{"formula": "pristine (110) facet of Mo", "case": "ordered monolayer of the thiol C10H5F17S (R-SH → RS* + ½ H2, R = 1H,1H,2H,2H-perfluorodecyl), molecular coverage 2.38 nm⁻², 1 per periodic cell", "xc": "rev-vdW-DF2", "remark": "this kind of calculation missed its lab check; such changes were mostly too negative", "WF shift vs. uncoated substrate [eV]": -0.01}
{"formula": "CH₃CH₂C(O)CHCHCHCH* → CH₃CHC(O)CHCHCHCH* + H* on Ni(111)", "xc": "RPBE//rev-vdW-DF2", "barrier height from the adsorbed reactant to the transition state [eV]": 0.56}
{"formula": "aqueous-phase acidic hydrolysis of the silicon–nitrogen bond by H₃O⁺ in silicon nitride modeled as the Si(NH₂)F₂-N(SiH₃)₂ cluster", "case": "extra explicit waters: 3, etchant: 1 M, mechanism: associative", "xc": "LC-ωPBE-D3(BJ)/SMD//B3LYP-D4", "remark": "this method missed its lab check; ωB97M-V's Si-N barriers are far below those from measured etch rates", "overall free-energy barrier ΔG‡ (25 °C, largest climb from the reactants or any earlier minimum) [kJ mol⁻¹]": 38.6, "log10(k_Eyring/s⁻¹) per bond at 25 °C with 1 mol/L etchant": 6.0}
{"formula": "amorphous oxide with a metal composition of In:Ga:Zn = 5:1:3", "case": "Zn atom (neighbours O at 1.89, 1.94, 1.99 and 2.02 Å; nearest metal Ga at 3.05 Å; 3.98 Å from the defect) at an O vacancy (charge +2; the missing O was bonded to 3 In and 1 Zn; nearest metals Zn at 2.1 Å, In at 2.5 Å, In at 2.8 Å, In at 2.9 Å and Zn at 3.2 Å)", "xc": "r2SCAN ΔSCF", "remark": "not checked against measurements; a learned potential made the glass; includes a lasting rearrangement of the glass; without the cell's charged background, about 0.2 eV higher per unit of positive charge", "core-electron binding energy shift ΔCEBE of Zn 2p from the Zn mean in the defect-free film [eV]": -0.12}
{"formula": "gas-phase reaction MoCl5(SMe) → MoCl5 + SMe", "xc": "a collision-limit estimate on ωB97M-V//PBE0-D3(BJ)", "remark": "not checked against measurements; unsure, as CCSD(T) disagrees; spin-contaminated; the program warned about an electronic state", "log10(k∞,max/s⁻¹) at 200 °C": 12.6}
{"formula": "TiN(100) (clean surface)", "case": "RuO4 adsorbed on a full inhibitor layer of pyridine (bound by pyridine → C5H4N* + ½ H2; 4.5 per nm²), less one molecule per cell,, lateral cell area: 1.78 nm²", "xc": "transition-state theory on rev-vdW-DF2//r2SCAN+rVV10", "remark": "not checked against measurements; its electronic state is in doubt; with estimated vibrations", "molecular desorption activation energy from the local Arrhenius slope at 250 °C [eV]": 4.58, "log10 k_des (k_des in s⁻¹) for desorption of the intact molecule at 150 °C": -36.8, "log10 k_des (k_des in s⁻¹) for desorption of the intact molecule at 250 °C": -26.3, "log10 k_des (k_des in s⁻¹) for desorption of the intact molecule at 350 °C": -19.2}
{"formula": "bare C54-TiSi2(001)", "case": "F atom (bonded to C, and to Ti of the surface; F-C 1.57 Å, F-surface Ti 2.10 Å; one of 2 alike) of intact adsorbed hexafluorobutadiene, coverage 0.64 per nm²", "xc": "RPBE ΔSCF on r2SCAN+rVV10 geometries", "remark": "not checked against measurements; the thin slab distorts; the surface is metastable, as it has a lower form; at best metastable, as a reacted form is lower", "ΔEB(F 1s) vs. C₄F₆(g) (F bound to C, 1.35 Å from its heavy neighbor) after adding the work function Φ of the adsorbate-free surface [eV]": -4.38}
{"formula": "SiH(ads) on NiSi₂(111) with Si termination", "xc": "optB88-vdW//rev-vdW-DF2", "remark": "the same calculation in rev-vdW-DF2 missed its lab check", "E_form using SiH₄ gas and H₂ gas as references [eV]": -0.07}